rhombohedral BiI3 [R-3] was studied in LAK, where its formation energy equals -0.46 eV/atom. Experiment gives it a formation enthalpy of -150 kJ/mol (298 K).

the chromium chloride CrCl2 [Pnnm] was studied in BLYP (remark: it relaxed far from the starting structure), where its formation energy equals -1.09 eV/atom. When CrCl2 (Pnnm) is measured, the formation enthalpy is -395.4 kJ/mol (orthorhombic, 298 K).